Computed values

Formula & Symmetry & Method & Average volume per atom [Å^3/atom] \\
\hline
CsBiSnSe$_4$ & P2$_1$/m & r2SCAN+rVV10 & 33.5 \\
ScHf$_2$TiN$_4$ & P2/m & r2SCAN & 11.1 \\
TlSrPuCl6 & P-31c & r2SCAN+U & 34.8 \\
BaMg$_2$Zn$_9$ & R$\bar{3}$m & r2SCAN & 17.7 \\
UIrSi3 & I4mm & r2SCAN & 17.1 \\
Tl$_2$CrPaSe$_4$ & P2/m & r2SCAN+rVV10 & 26.7 \\
K$_2$DyNpO$_6$ & Fm$\bar{3}$m & r2SCAN & 15.4 \\
LiTlUBr$_6$ & P$\bar{3}$1c & r2SCAN+U & 35.7 \\
Ag$_8$Zn & I4/mmm & r2SCAN & 16.9 \\
La$_6$Ge$_2$AsTe$_3$ & C2/m & r2SCAN+rVV10 & 32.2 \\
Sc$_5$HfCo$_6$ & Cmmm & r2SCAN & 15.5 \\
MgZr3Zn4 & I4/mmm & r2SCAN & 17.9 \\